First-principles data

tetragonal Cu1 La2 O2 [I4/mmm] | DFT (LDA) | ΔH<sub>f</sub>: -2.39 eV per atom
tetragonal Fe1 Ir2 Rh1 [I-4m2], external pressure of 2 GPa | DFT-r2SCAN | min. optical phonon freq. at Γ (imag. as negative): 133.8 cm-1
hexagonal Au1 Co1 Ta1 [P6<sub>3</sub>/mmc] | DFT-HSE06 | atomic volume: 14.8 Å^3/atom
trigonal As1 Au1 Pb1 [P3m1], with the lattice vectors of AuSbAs | DFT-r2SCAN | density of states N(E) averaged over approximately E<sub>F</sub> ± 0.2 eV: 0.452 states/eV per atom
tetragonal Bi2 Cd1 Ge1 [I-42d] | DFT-r2SCAN | atomic volume: 34.8 Å^3/atom
Hf2PtS2Se4 [P3m1] | rVV10 (remark: without LO-TO splitting) | maximum zone-center phonon frequency (no LO-TO splitting): 300 cm-1
monoclinic As1 Ba1 O8 P1 Zr1 [Cm] | MACE-MPA-0 (machine-learned potential) | atomic volume: 16.3 Å^3/atom
trigonal C5 Cr1 Si3 Ti1 [P3m1], biaxially strained by -0.5% in the (0001) plane | CHGNet 0.3.0 (machine-learned potential) | E(ε) − E(0): 0.480 meV atom⁻¹ | avg. in-plane stress (+ = tension): -0.945 GPa